Q: What does r²SCAN on r²SCAN+rVV10 geometries give for a freestanding AlN thin film with (0001) orientation and 6 cation layers derived from the wurtzite structure (P63mc) (2×2 cell, with 1 × (OH⁻ added on the positive face and H⁺ added on the negative face) per 33 Å² cell) (remark: not checked against measurements; unsure, as the film's gap is nearly or fully closed in r2SCAN+rVV10; includes the effect of the field from its faces' net charge; it may have no barrier to the lower form; only metastable)?
A: The surface excess energy per unit area relative to the parent crystal and gaseous H2O at 0 K, averaged over both sides is 2.318 J m-2 and the energy above the bulk hexagonal wurtzite phase (P63mc) plus free H2O at 0 K is 401.7 meV per cation.

Task: estimate the one-shot HSE06 on r²SCAN+rVV10 orbitals and geometries result for an unsupported (011) nanosheet comprising 8 cationic layers of orthorhombic Pca21-ZrO2 (polar axis c, with 3 × (O replaced by 2 F) on each face per 38 Å² cell) (remark: not checked against measurements; includes the effect of the field from its faces' net charge).
Answer: slab excess energy over the bulk crystal and isolated HF and H2O at 0 K, divided by the combined area of both faces -0.818 J m-2 and excess energy over the bulk monoclinic (P21/c) polymorph and free HF and H2O molecules at 0 K -179.1 meV per cation

Task: estimate the HSE06 on r²SCAN+rVV10 geometries result for an unsupported (010) nanosheet comprising 2 cationic layers of orthorhombic Pca21-Hf0.5Zr0.5O2 (polar axis c, Hf and Zr in alternate planes, in-plane lattice relaxed, with areas as cut, bare) (remark: not checked against measurements; the film left that phase as it relaxed, and what it became depends on the search).
Answer: surface excess energy per unit area relative to the parent crystal, averaged over both sides 0.629 J m-2 and ΔE_tot w.r.t. the bulk P21/c phase 587.7 meV per cation

Task: estimate the PBEsol on r²SCAN+rVV10 geometries result for a freestanding ZnO thin film with (0001) orientation and 6 cation layers derived from the wurtzite structure (P63mc) (2×2 cell, with 4 × (F⁻ added on the positive face and H⁺ added on the negative face) per 36 Å² cell) (remark: not checked against measurements; the relaxation didn't fully converge; unsure, as the film's gap is nearly or fully closed in r2SCAN+rVV10; without spin, though a triplet is lower in r2SCAN+rVV10; includes the effect of the field from its faces' net charge).
Answer: surface excess energy per unit area relative to the parent crystal and gaseous HF at 0 K, averaged over both sides 0.894 J m-2 and energy above the bulk hexagonal wurtzite phase (P63mc) plus free HF at 0 K 168.0 meV per cation

Task: estimate the r²SCAN on r²SCAN+rVV10 geometries result for a freestanding GaN thin film with (0001) orientation and 6 cation layers derived from the wurtzite structure (P63mc) (2×2 cell, with 4 × (NH2⁻ added on the positive face and H⁺ added on the negative face) per 35 Å² cell) (remark: not checked against measurements; unsure, as the film's gap is nearly or fully closed in r2SCAN+rVV10; includes the effect of the field from its faces' net charge).
Answer: surface excess energy per unit area relative to the parent crystal and gaseous NH3 at 0 K, averaged over both sides 0.620 J m-2, energy above the bulk hexagonal wurtzite phase (P63mc) plus free NH3 at 0 K 113.3 meV per cation and adsorption energy ΔE_ads of NH3 on the bare slab, normalized per pair of surface charges added (negative if stabilizing) -2.934 eV

Q: What does one-shot HSE06 on r²SCAN+rVV10 orbitals and geometries give for an unsupported (101) nanosheet comprising 8 cationic layers of orthorhombic Pca21-HfO2 (polar axis c, with 1 HF taken up on each face per 36 Å² cell) (remark: not checked against measurements; includes the effect of the field from its faces' net charge; it may have no barrier to the lower form; only metastable)?
A: The surface excess energy per unit area relative to the parent crystal and gaseous HF at 0 K, averaged over both sides is 0.654 J m-2 and the relative energy (references: bulk monoclinic P21/c and free HF, 0 K) is 257.6 meV per cation.